Calculated properties

When randomly placed Nb atoms on Al sites in CuAl2 [I4/mcm] (2.9 per 100 lattice sites, or 4% of the Al sites, atoms at rest, averaged over directions) is calculated with r2SCAN + Kubo-Greenwood on PBEsol geometries (remark: many defects may have changed form on relaxing), the residual resistivity ρ_0 is 44.0 μΩ cm and the specific residual resistivity of the defects ρ_0/c is 15 μΩ cm per % of sites.
We ran PBEsol + Kubo-Greenwood on a random distribution of Mg on the Cu sublattice of Cu [Fm-3m, #225] (concentration of 25.0 per 100 host sites, no thermal vibrations, isotropic average) (remark: the lattice partly rebuilt itself on relaxing; a cell changed shape, which a film might not allow) and found that its residual resistivity ρ_0 is 10.9 μΩ cm and its specific residual resistivity of the defects ρ_0/c is 0.44 μΩ cm per % of sites.
When a random distribution of Zr on the Al sublattice of RuAl [Pm-3m, #221] (mean over directions with stationary atoms, defect-to-lattice-site ratio 2.8:100, or 6% of the aluminum positions) is calculated with r2SCAN + Kubo-Greenwood on PBEsol geometries, the residual resistivity ρ_0 is 12.4 μΩ cm and the specific residual resistivity of the defects ρ_0/c is 4.4 μΩ cm per % of sites.
We ran LDA + Kubo-Greenwood on PBEsol geometries on a random distribution of Mg on the Al sublattice of RhAl [Pm-3m, #221] (mean over directions with stationary atoms, defect-to-lattice-site ratio 25.0:100, or 50% of the aluminum positions) (remark: the extrapolation to zero broadening is over 20% unsure) and found that its residual resistivity ρ_0 is 7.4 μΩ cm and its specific residual resistivity of the defects ρ_0/c is 0.30 μΩ cm per % of sites.
We ran PBEsol + Kubo-Greenwood on randomly placed Nb vacancies in Nb3Al [Pm-3n] (6.2 per 100 lattice sites, or 8% of the Nb sites, atoms at rest, averaged over directions) and found that its residual resistivity ρ_0 is 78.8 μΩ cm and its specific residual resistivity of the defects ρ_0/c is 13 μΩ cm per % of sites.
We ran PBEsol + Kubo-Greenwood on a random distribution of Co on the Si sublattice of CoSi2 [Fm-3m, #225] (defects on 5.8 out of 100 sites in the crystal or 9% of silicon positions, ferromagnetic start, no atomic motion, orientational average, majority and minority spins conducting in parallel) (remark: spin mixing could raise it) and found that its residual resistivity ρ_0 is 123 μΩ cm and its specific residual resistivity of the defects ρ_0/c is 21 μΩ cm per % of sites.
We ran r2SCAN + Kubo-Greenwood on PBEsol geometries on a random distribution of Sb on the Ir sublattice of Ir [Fm-3m, #225] (concentration of 2.9 per 100 host sites, no thermal vibrations, isotropic average) and found that its residual resistivity ρ_0 is 13.2 μΩ cm and its specific residual resistivity of the defects ρ_0/c is 4.6 μΩ cm per % of sites.
We ran r2SCAN + Kubo-Greenwood on PBEsol geometries on a random distribution of Cu on the Al sublattice of Cu2Al3 [P-3m1, #164] (mean over directions with stationary atoms, defect-to-lattice-site ratio 6.0:100, or 10% of the aluminum positions) and found that its residual resistivity ρ_0 is 13.8 μΩ cm and its specific residual resistivity of the defects ρ_0/c is 2.3 μΩ cm per % of sites.
We ran r2SCAN + Kubo-Greenwood on PBEsol geometries on a random distribution of Cl on the W sublattice of W [Im-3m, #229] (concentration of 3.0 per 100 host sites, no thermal vibrations, isotropic average) (remark: spin-orbit coupling, which is left out, would probably raise it) and found that its residual resistivity ρ_0 is 37.9 μΩ cm and its specific residual resistivity of the defects ρ_0/c is 13 μΩ cm per % of sites.
When a random distribution of Ag on the Al sublattice of Al [Fm-3m, #225] (concentration of 5.8 per 100 host sites, no thermal vibrations, isotropic average) is calculated with LDA + Kubo-Greenwood on PBEsol geometries, the residual resistivity ρ_0 is 5.1 μΩ cm and the specific residual resistivity of the defects ρ_0/c is 0.88 μΩ cm per % of sites.
When a random distribution of Cl on the Si sublattice of RhSi [Pnma, #62] (mean over directions with stationary atoms, defect-to-lattice-site ratio 6.0:100, or 12% of the silicon positions) is calculated with r2SCAN + Kubo-Greenwood on PBEsol geometries (remark: the host has few or slow carriers, so it may be off severalfold; a cell changed shape, which a film might not allow), the residual resistivity ρ_0 is 273 μΩ cm and the specific residual resistivity of the defects ρ_0/c is 46 μΩ cm per % of sites.
We ran PBEsol + Kubo-Greenwood on randomly placed Ga atoms on Mo sites in Mo [Im-3m] (12.0 per 100 lattice sites, atoms at rest, averaged over directions) and found that its residual resistivity ρ_0 is 81.2 μΩ cm and its specific residual resistivity of the defects ρ_0/c is 6.8 μΩ cm per % of sites.
When randomly placed Ru atoms on Ni sites in NiSi [Pnma] (6.2 per 100 lattice sites, or 12% of the Ni sites, atoms at rest, averaged over directions) is calculated with r2SCAN + Kubo-Greenwood on PBEsol geometries (remark: a cell changed shape, which a film might not allow), the residual resistivity ρ_0 is 87.6 μΩ cm and the specific residual resistivity of the defects ρ_0/c is 14 μΩ cm per % of sites.
We ran PBEsol + Kubo-Greenwood on a random distribution of W on the Ni sublattice of NiSi2 [Fm-3m, #225] (mean over directions with stationary atoms, defect-to-lattice-site ratio 12.1:100, or 36% of the nickel positions) (remark: many defects may have changed form on relaxing; a cell changed shape, which a film might not allow; not fully relaxed) and found that its residual resistivity ρ_0 is 215 μΩ cm and its specific residual resistivity of the defects ρ_0/c is 18 μΩ cm per % of sites.
We ran LDA + Kubo-Greenwood on PBEsol geometries on randomly placed Ni atoms on Si sites in Ni2Si [Pnma] (12.0 per 100 lattice sites, or 36% of the Si sites, begun with parallel moments, atoms at rest, averaged over directions, two spin channels in parallel) (remark: spin mixing could raise it; a cell changed shape, which a film might not allow) and found that its residual resistivity ρ_0 is 60.2 μΩ cm and its specific residual resistivity of the defects ρ_0/c is 5.0 μΩ cm per % of sites.
We ran LDA + Kubo-Greenwood on PBEsol geometries on randomly placed Sn atoms on Al sites in NiAl [Pm-3m] (6.1 per 100 lattice sites, or 12% of the Al sites, atoms at rest, averaged over directions) and found that its residual resistivity ρ_0 is 4.5 μΩ cm and its specific residual resistivity of the defects ρ_0/c is 0.73 μΩ cm per % of sites.